Simulation summary

The (001) surface of V2Mo5 [C2/m] (13.6 Å film) was studied in LDA, where its DOS within ~0.2 eV of EF equals 0.699 states/eV per atom.

The (001) surface of NbPtSi [Pnma] (11.0 Å film) was studied in LDA, where its DOS within ~0.2 eV of EF equals 0.679 states/eV per atom.

Within HSE06, the (110) surface of LaRhGe [I41md] (6.1 Å film) is found to have a DOS within ~0.2 eV of EF of 0.477 states/eV per atom.

The (010) surface of SrAuIn [Pnma] (9.5 Å film) was studied in LDA, where its DOS within ~0.2 eV of EF equals 0.477 states/eV per atom.

the ZrInSn(0 0 1) surface [Cmcm, #63] (4.2-Å-thick slab) was studied in LDA (remark: doubtful), where its DOS within ~0.2 eV of EF equals 0.481 states/eV per atom.

the MgAuZn2(1 0 0) surface [I-4m2, #119] (8.1-Å-thick slab) was studied in rev-vdW-DF2 (remark: doubtful), where its DOS within ~0.2 eV of EF equals 0.320 states/eV per atom.

Within rVV10, a 2D slab of LaGeI [P-3m1, #164] (1 ML) (remark: doubtful) is found to have a DOS within ~0.2 eV of EF of 0.358 states/eV per atom.

The (101) surface of Ru2PtGa3 [P4/mmm] (8.6 Å film) was studied in PBEsol, where its DOS within ~0.2 eV of EF equals 0.585 states/eV per atom.

Within HSEsol, a (100) film of IrCuZnGa (about 10 Å thick, with Au for the outermost Cu) (remark: doubtful) is found to have a DOS within ~0.2 eV of EF of 0.298 states/eV per atom.

MgSc2Se [R-3m, #166] was studied in PBEsol, where its DOS within ~0.2 eV of EF equals 0.718 states/eV per atom, its average Fermi velocity equals 2.876 10⁵ m/s, its Voigt–Reuss–Hill shear modulus equals 30.59 GPa, its VRH Young's modulus equals 77.59 GPa, its second-order elastic constant C11 equals 108.6 GPa and its second-order elastic constant C12 equals 24.73 GPa.

Within r2SCAN, a sheet of PtSeTe [P-3m1] (2 layers) is found to have a DOS within ~0.2 eV of EF of 0.303 states/eV per atom.

Within LDA, the alpha-zirconium monosilicide(1 1 0) surface (8.3-Å-thick slab) is found to have a DOS within ~0.2 eV of EF of 0.504 states/eV per atom.

the MoRuNi(0 1 0) surface [P21/m, #11] (8.4-Å-thick slab) was studied in PBEsol, where its DOS within ~0.2 eV of EF equals 1.139 states/eV per atom.

The (100) surface of HfGa2 [Cmmm] (7.9 Å film) was studied in r2SCAN-L, where its DOS within ~0.2 eV of EF equals 0.542 states/eV per atom.

Within HSE06, the Ag2ClF2(0 0 1) surface [Fddd, #70] (4.7-Å-thick slab) is found to have a DOS within ~0.2 eV of EF of 0.317 states/eV per atom.

The (100) surface of LaRhPdGa2 [P4/nmm] (6.5 Å film) was studied in r2SCAN, where its DOS within ~0.2 eV of EF equals 0.666 states/eV per atom.